First-principles data

the transition state of the gas-phase protolysis InCp + HI → InI + CpH (reaction path with 2S+1 = 1) was studied in ωB97X-D3(BJ), where its H-C distance (forming bond) equals 1.62 angstrom and its Mayer bond order of the developing hydrogen–carbon bond equals 0.26.

the product complex of the gas-phase protolysis Pt(MeCp)(CH3)3 + CH3SH → Pt(CH3S)(CH3)3 + MeCpH (singlet; MeCpH: 1-methylcyclopentadiene) was studied in ωB97X-D3(BJ), where its H–C separation for the bond created by the reaction equals 1.10 angstrom and its Mayer bond order of the new H–C bond made by the reaction equals 0.92.